compound, space group, method, remark, net magnetization [μB/atom]
BaB4S7, Pmn21, r2SCAN+rVV10, -, 0.0
Ba2BiTaO6, "R-3, No. 148", r2SCAN+rVV10, -, 0.0
Pr2Pd2O7, "Fd-3m, No. 227", r²SCAN, 4f moments left out, 0.0
Ir3Zn, Imm2, r²SCAN, -, 0.0
NiPdTe, "Pnma, No. 62", GGA-PBEsol, -, 0.0
NaMn(SeO4)2, "C2/m, No. 12", r²SCAN, -, 0.0
ordered MgSn0.5Ge0.5N2, "Pc, No. 7", r²SCAN, -, 0.0
SrInP, P4/nmm, r²SCAN, -, 0.0
Rb2Te5, "C2/m, No. 12", HSE06+D3, -, 0.0
BaPtAu, "P-6m2, No. 187", r²SCAN, -, 0.0
CoTeO3, "Pnma, No. 62", r²SCAN, -, 0.0
Ba24Nb15TeO64, "R3m, No. 160", r²SCAN, the magnetic order is undecided, 0.0